Calculations on osmium on the hafnium site in monoclinic hafnium oxide in #14 (charge +2, spin 1, about C1 symmetry, nucleus: Hf with 7 O at 2.02 to 2.23 Å, 3.44 Å from the atom with the most spin) with DFT-HSE06 (remark: hardly checked against measurements for such a metal; the isotropic part lacks core polarization) yield a principal ¹⁷⁷Hf hyperfine value (smallest in size) of 7.26 MHz, a principal ¹⁷⁷Hf hyperfine value (middle in size) of 7.62 MHz and a principal ¹⁷⁷Hf hyperfine value (largest in size) of 10.0 MHz.